r2SCAN run on ordered In0.8Ga0.2As0.4Sb0.6(100) (space group Imm2), 8.9 Å film finished: mean distance to the nearest neighbour = 2.662 Å, distance between the film's outermost nuclei = 8.181 Å, shortest distance between two atoms = 2.438 Å
r2SCAN run on Y5ScN6(010) (space group C2/m), 15.3 Å film finished: mean distance to the nearest neighbour = 2.304 Å, distance between the film's outermost nuclei = 13.48 Å, shortest distance between two atoms = 2.115 Å
r2SCAN run on Sc2Cu2In(100) (space group P4/mbm), 10.7 Å film finished: mean distance to the nearest neighbour = 2.628 Å, distance between the film's outermost nuclei = 9.261 Å, shortest distance between two atoms = 2.477 Å
r2SCAN run on Mn2IrAl (space group F-43m), (110) surface, 8.3 Å film finished: mean distance to the nearest neighbour = 2.589 Å, distance between the film's outermost nuclei = 6.943 Å, shortest distance between two atoms = 2.515 Å